DFT results

non-crystalline In–Ga–Zn oxide with [In]:[Ga]:[Zn] = 1:1:2, Zn atom (bonded to 4 O; to 5 O without the defect; 3.35 Å from the defect) at an O vacancy with one H 2.1 Å away (charge -1; as H on metal; the missing O was bonded to 2 Ga and 1 Zn; the metals nearest to the vacant site are Ga at 1.4 Å, Ga at 1.4 Å, Zn at 2.1 Å, In at 3.1 Å and Zn at 3.1 Å) / HSE06 on r²SCAN geometries (remark: such values missed their lab check; a learned potential made the glass; metals trap two of the electrons, and in HSE06 such forms are almost never as stable as charge +1) / C_Q(⁶⁷Zn): -19.2 MHz
dissociation of adsorbed TaCl5 into adsorbed TaCl4 and adsorbed Cl on the Al-terminated (110) surface of Al3Ta precovered with 7.2 Cl per nm², cell cross-section 1.4 nm^2 / rev-vdW-DF2 (remark: the barrier may be far too high, as the path may not begin at the reactant's lowest pose; the surface itself rearranges; counts from the reactant's rearranged layer; may include a further rebuilding of the surface; DFT didn't follow the whole path) / TS Ta···Cl distance (bond cleavage): 3.18 Å / ν_imag of the transition state (magnitude, slab frozen): 47 cm^-1 / total net Bader charge of the adsorbed species in the TS geometry: -1.03 e / ΔE_ZPE‡ for the forward reaction: -0.01 eV